Simulation summary

An O atom (neighbours Ga at 1.84 Å (which has 4 O), Ga at 2.06 Å (5 O), In at 2.08 Å (4 O)) in amorphous phase of In-Ga-Zn-O with 2:3:1 cation stoichiometry (melt-quench model no. 7, without defects) was studied in r2SCAN ΔSCF (remark: not checked against measurements; a learned potential made the glass), where its EB(O 1s) − ⟨EB(O 1s, defect-free film)⟩ equals -0.08 eV.
An O atom (bonded to 1 H at 0.99 Å and 2 Si at 1.75 to 1.86 Å; bonded to the added H; 0.9 Å into the amorphous SiO2 from the interface) at interstitial H (charge +1; 1.4 Å into the amorphous SiO2 from the interface) in a stack of SiO2 layer on the (111) surface of silicon was studied in HSE06 ΔSCF (remark: atoms' shifts narrowly missed their lab check; one small model of the interface), where its O 1s chemical shift relative to the same atom in the absence of the defect equals 3.30 eV.
Within r2SCAN ΔSCF, an O atom (bonded to 1 Si at 1.66 Å and 3 W at 2.12 to 2.34 Å; 2.8 Å from the defect's centre; 1.5 Å outside the electrode's outer plane) at interstitial O (1.2 Å outside the electrode's outer plane) in a stack of W(110)/a-SiO2/W(110) MIM structure with 1.8 added oxygen atoms per nm² (remark: atoms' shifts narrowly missed their lab check; one small model of the interface; the stack has a lower, rebuilt form; the shift's zero is unsure by a few tenths of an eV) is found to have an O 1s core-level shift relative to the mean binding energy 3 to 5.5 Å from the metal in defect-free amorphous SiO2 of -0.69 eV.
Within PBEsol ΔSCF on r2SCAN+rVV10 geometries, an O atom (bonded to C; one of 2 alike) of intact adsorbed dicobalt hexacarbonyl tert-butylacetylene on clean c-TaN(100) with a distorted structure (adsorbed at a surface density of 0.65 × 10¹⁴ per cm²) (remark: not checked against measurements; the thin slab distorts; the surface is metastable, as it has a lower form; a lower magnetic state wasn't used; partly dissociated, with a bond stretched by over 18%; the slab is probably too thin, so it may be 0.4 eV off; a charge-transfer final state, so the main line may lie higher) is found to have a ΔEB(O 1s) + Φ(adsorbate-free surface), relative to gaseous Co2(CO)6(HC≡CtBu), O bonded to C of -3.40 eV.